{"compound": "low-density amorphous structure of InGaZnO4 at 5.24 grams per cubic centimetre", "system": "O atom (bonded to 3 Ga; to 3 Ga and 1 Zn without the defect; 1.67 Å from the defect) at interstitial H (charge -1; as a hydroxyl; nearest metals In at 2.6 Å, In at 2.6 Å, Ga at 2.7 Å, Ga at 2.8 Å and In at 2.8 Å)", "method": "DFT (r2SCAN)", "remark": "not checked against measurements; a learned potential made the glass; metals trap two of the electrons, and in HSE06 such forms are almost never as stable as charge +1; without the cell's charged background, about 0.2 eV higher per unit of positive charge; with the core hole its sign may differ", "initial-state O 1s binding-energy shift (relative to its element's mean in the defect-free film) [eV]": 0.14, "initial-state O 1s binding-energy shift (relative to the same atom without the defect) [eV]": -0.74}